Computed values

B4Co5La2 [No. 69], Pt_Co (site 1 of 3), 1 in 15 | PBEsol | substitution energy: -0.53 eV
B3Ba4N6Na [No. 229], P_N, 1 in 12 | PBEsol | substitution energy: 1.65 eV
Ca3GaMg2 [No. 12], Al_Ga, 1 in 6 | LDA (remark: doubtful: it includes the strain energy of another functional's geometry) | substitution energy: 0.52 eV
cobalt distannide (CoSn2) [No. 140], Ti_Co, 1 in 8 | r2SCAN | substitution energy: -0.60 eV
Sc4BiTe2Se [P2/m], S substituting for Se, 1 in 4 | PBEsol | substitution energy: -0.62 eV
Ge3Si2Sn [No. 25], Ga_Sn (site 2 of 2), 1 in 8 | PBEsol | substitution energy: -0.16 eV
Al3Ca4Si [No. 25], Zn_Si, 1 in 4 | BEEF-vdW | substitution energy: 0.59 eV
BPSi2 [No. 122], Sb_P, 1 in 16 | vdW-DF-cx (remark: doubtful: it includes the strain energy of another functional's geometry) | substitution energy: 1.90 eV